Formula & System & Method & Remark & Result \\
\hline
reaction Si2H6* + Cl* → SiH3SiH2* + HCl* on Si-terminated ZrSi2(021) (axes c < a < b) & - & r²SCAN+rVV10//rev-vdW-DF2 & not checked against measurements; a pose with a barely broken bond is lower & reaction energy with each species adsorbed separately 0.64 eV \\
dried a-SiO$_2$ with strained, exposed Si atoms and 1.4 free OH groups per nm² & surface Si atom (bonded to 4 O, and to O of the adsorbate; 1.5 Å below the adsorbate-free surface's top heavy atom) beside intact adsorbed BuOH, 0.69 nm⁻² coverage & r²SCAN on r²SCAN+rVV10 geometries & one small patch, and a learned potential made the glass; the surface is metastable, as it has a lower form & initial-state Bader charge of Si (no core hole) 3.23 e; Q$_{Bader}$ of Si (final state, incl. core-hole charge) 3.36 e \\
gaseous SnCl2(OPh) & name: dichloro(phenoxo)tin & ωB97M-V//ωB97X-D3(BJ) & not checked against measurements & electron affinity E(optimized neutral) − E(optimized anion) 3.86 eV \\
amorphous mixed oxide of indium, gallium and zinc in the atomic proportions 10:1:1 & O atom (bonded to 3 In and 1 Zn; 3.36 Å from the defect) at interstitial H (charge -1; as a hydroxyl; nearest metals In at 2.6 Å, Ga at 2.7 Å, In at 2.7 Å, In at 3.1 Å and Zn at 3.2 Å) & LAK on r²SCAN geometries & such values missed their lab check; a learned potential made the glass; metals trap two of the electrons, and in HSE06 such forms are almost never as stable as charge +1; includes a lasting rearrangement of the glass & ¹⁷O C_Q 2.47 MHz \\
intermediate in the aqueous cleavage of the Si-O bond of Si(OH)3-OSiH3 (a cluster model of SiO2) by water (helped by F⁻) & 3 further explicit waters, etchant at 1 mol/L, associative path; at this point: adduct & ωB97M-V/SMD//B3LYP-D4 & - & bond order (Wiberg) of the Si–O linkage to the departing fragment 0.53; charge of the central Si in Knizia's intrinsic atomic orbital scheme 1.86 e; intrinsic atomic orbital (IAO) charge of the departing oxygen -1.01 e \\
amorphous mixed oxide of indium, gallium and zinc in the atomic proportions 2:1:2 & O atom (bonded to 2 In and 1 Ga at 1.86 to 2.05 Å), quenched structure 1, no defects & HSE06 on r²SCAN geometries & such values missed their lab check; a learned potential made the glass & ¹⁷O C_Q 5.60 MHz \\
solid C2H4Cl6Si2 (SMILES Cl[Si](Cl)(Cl)CC[Si](Cl)(Cl)Cl) & molecular solid, space group: P21/c, formula units per primitive cell: 2 & PBE0-D4//rev-vdW-DF2 & the same calculation in rev-vdW-DF2 missed its lab check on differences between like compounds; melting and decomposition are ignored & common logarithm of the equilibrium vapor pressure in Pa at 0 °C -0.4; common logarithm of the equilibrium vapor pressure in Pa at 25 °C 1.0; common logarithm of the equilibrium vapor pressure in Pa at 50 °C 2.1; common logarithm of the equilibrium vapor pressure in Pa at 100 °C 3.9; subl. temp. (VP = 1 mmHg) 323 K \\
the gas-phase dissociative ionization e⁻ + BMe3(NMe3) → BMe3 + NMe3⁺ + 2 e⁻ & - & r²SCAN-D4//ωB97X-D3(BJ) & not checked against measurements & thermodynamic threshold energy at 0 K 8.06 eV \\